Simulation summary

Q: What does GGA-PBEsol give for the (010) surface of PtPdGeSi in Pmc21 (18.3 Å film)?
A: The density of states within about 0.2 eV of the Fermi energy is 0.343 states/eV per atom.

Q: What does GGA-PBEsol give for the (11-20) surface of Ti2AlC MAX phase in P63/mmc (6.1 Å film)?
A: The density of states within about 0.2 eV of the Fermi energy is 0.729 states/eV per atom.

Q: What does revPBE give for the (110) face of vaesite (NiS2) (d_slab = 5.9 Å)?
A: The density of states within about 0.2 eV of the Fermi energy is 0.673 states/eV per atom.

Q: What does GGA-PBE give for a (001) film of CaGe (about 8 Å thick)?
A: The density of states within about 0.2 eV of the Fermi energy is 0.467 states/eV per atom.

Q: What does GGA-PBE give for the (10-10) HfTa2C3 surface in No. 164 (d_slab = 11.1 Å)?
A: The density of states within about 0.2 eV of the Fermi energy is 0.298 states/eV per atom.

Task: estimate the r²SCAN result for the (11-20) Si3C surface in No. 160 (d_slab = 16.5 Å).
Answer: density of states within about 0.2 eV of the Fermi energy 0.177 states/eV per atom

Task: estimate the GGA-PBEsol result for the (10-10) Hf3CN2 surface in No. 164 (d_slab = 8.4 Å).
Answer: density of states within about 0.2 eV of the Fermi energy 0.343 states/eV per atom

Q: What does LDA give for a (001) film of VSi2 (about 10 Å thick, with Ta for the outermost V)?
A: The density of states within about 0.2 eV of the Fermi energy is 0.642 states/eV per atom.

Task: estimate the LDA result for hexagonal Ag2O.
Answer: density of states within about 0.2 eV of the Fermi energy 0.611 states/eV per atom and average electron speed at the Fermi level 3.956 10⁵ m/s

Task: estimate the r²SCAN result for the (110) surface of MnCo3 in Pmmm (6.1 Å film).
Answer: density of states within about 0.2 eV of the Fermi energy 0.812 states/eV per atom, spin polarisation in the vicinity of the Fermi level -65.54 % and largest local magnetic moment (spin contribution) 3.875 μB

Q: What does GGA-PBEsol give for RhCoAl2 in No. 123?
A: The density of states within about 0.2 eV of the Fermi energy is 0.395 states/eV per atom, the average electron speed at the Fermi level is 3.353 10⁵ m/s, the spin polarisation in the vicinity of the Fermi level is 14.34 % and the largest local magnetic moment (spin contribution) is 0.165 μB.

Q: What does PW91 give for a (010) thin film of ordered W0.5Mo0.5Si2 (approximately 8 Å in thickness, {001}-oriented in the parent tetragonal frame, aluminum in place of the outermost silicon) (remark: doubtful)?
A: The density of states within about 0.2 eV of the Fermi energy is 0.749 states/eV per atom.